Calculated properties

Compound & Case & Method & Si-O distance at the transition state (a bond that the reaction forms) [Å] & Ge-H distance at the transition state (a bond that the reaction forms) [Å] & O-H distance at the transition state (a bond that the reaction breaks) [Å] & Si-Ge distance at the transition state (a bond that the reaction breaks) [Å] & Lower bound on the transition state's imaginary frequency [cm-1] \\
\hline
Ge(111), with one H on each top Ge atom & etch step (*Ge)SiHCl2 + H2O(g) → *GeH + SiHCl2(OH)(g) (H2O breaking the last Si-Ge back bond), 1.25 nm² cell & r²SCAN+rVV10 & 1.79 & 2.13 & 1.04 & 3.02 & 216 \\